First-principles data

When the dissociation of [Zn(C3H4N2)(H2O)5]²⁺ into [Zn(C3H4N2)(OH)(H2O)3]⁺, H2O and H⁺ in water (ligand, in any protonation state: imidazole) is calculated with ωB97M-V/SMD//B3LYP-D4 with 12 explicit outer waters plus a DLPNO-CCSD(T) correction found without them (remark: the same calculation in ωB97M-V/SMD missed its lab check; the method's mean absolute error on like measurements is 1.9 log units), the pK_a at 25 °C is 6.8.